First-principles data

Ba3As6N8O6 (P-3) by LDA (remark: doubtful: it includes the strain energy of another functional's geometry) → E_f -1.1 eV per atom
ZrNbAlC (P-6m2) by SevenNet-0 (machine-learned potential) → E_f -0.6 eV per atom
ordered Mg1.5Zn0.5Ag (P4/mmm) by HSE06 → E_f -0.2 eV per atom
ordered CdBe2S1.5Se1.5 (P3m1) by PET-MAD-S 1.6 (machine-learned potential) → E_f -0.9 eV per atom
CaPtSe6 (P-1) by PBEsol+SOC (remark: doubtful: it includes the strain energy of another functional's geometry) → E_f -0.4 eV per atom
TaSi4C3Ge2 (Cm) by LDA (remark: doubtful: it includes the strain energy of another functional's geometry) → E_f 0.3 eV per atom
NaGeN (P6_3mc) by HSE06 (remark: doubtful: it includes the strain energy of another functional's geometry) → E_f -0.2 eV per atom
Cs2RbKClF3 (Pm) by PBEsol+D3(BJ) → E_f -2.7 eV per atom
Zn2LaS3 (P-3m1) by HSE06 → E_f -1.1 eV per atom
CsRb3S2 (P-4m2) by r²SCAN-L → E_f -1.2 eV per atom
InGa5Sb6 (P3m1) by HSE06 → E_f -0.2 eV per atom
LaLuS2 (R-3m) by HSE06 → E_f -2.2 eV per atom
LiAgCl2 (P-4m2) by RPA@r²SCAN (remark: doubtful: it includes the strain energy of another functional's geometry) → E_f -1.3 eV per atom
calcium silicofluoride (R-3) by PBEsol → E_f -3.5 eV per atom; vs experiment: CaSiF6 (tetragonal): formation enthalpy -2824 kJ/mol (298.15 K)
MgGa2Te4 (R-3m) by optB86b-vdW (remark: doubtful: it includes the strain energy of another functional's geometry) → E_f -0.4 eV per atom
SrCdSn2O6 (R3) by PBEsol → E_f -1.9 eV per atom
CaAg2Sn (Fm-3m) by HSE06 → E_f -0.3 eV per atom
aluminum orthoniobate (F-43m) by MS2 (remark: doubtful: it includes the strain energy of another functional's geometry) → E_f -2.8 eV per atom
rubidium hexafluoridobromate(V) (R-3m) by RPA@r²SCAN → E_f -1.4 eV per atom
Ta2Ru3VN6 (P-6m2) by r²SCAN → E_f -0.1 eV per atom
RbAuI2 (P6_3/mmc) by PBEsol → E_f -0.8 eV per atom
In4NAs2P (R3m) by r²SCAN+SOC → E_f -0.1 eV per atom
Ge4MgSSe4 (R3m) by r²SCAN → E_f -0.4 eV per atom
ScIr2Ga (Fm-3m) by HSE06 → E_f -1.0 eV per atom
Pb2WO5 (C2/c) by HSE06 → E_f -1.6 eV per atom
Cd2HgS3 (P6_3mc) by PET-MAD-S 1.6 (machine-learned potential) → E_f -0.6 eV per atom
IrPt2Sn (P4/mmm) by RPA@r²SCAN → E_f -0.3 eV per atom
AgInSeTe (I2_12_12_1) by PET-OMat-S (machine-learned potential) → E_f -0.4 eV per atom
ordered Zr2.5Ti0.5ZnIn2 (I4/mmm) by LDA (remark: doubtful: it includes the strain energy of another functional's geometry) → E_f -0.3 eV per atom
TeSeO4 (Pmc21) by r²SCAN+D3(BJ) → E_f -0.9 eV per atom
ferroelectric orthorhombic hafnium dioxide by r²SCAN+D3(BJ)-ATM (remark: doubtful: it includes the strain energy of another functional's geometry) → E_f -3.8 eV per atom; vs experiment: HfO2 (hafnia): formation enthalpy -1113 kJ/mol (298.15 K)
ordered GaP0.8Sb0.2 (I-4m2) by r²SCAN → E_f -0.4 eV per atom